Compound  System  Functional  Remark  Electric quadrupole coupling constant C_Q of the O-17 nucleus [MHz]
low-density a-InGaZnO4 (ρ = 5.53 g/cm³)  O atom (bonded to 3 In at 2.08 to 2.22 Å), quenched sample no. 5, free of defects  LAK on r²SCAN geometries  such values missed their lab check; a learned potential made the glass  1.96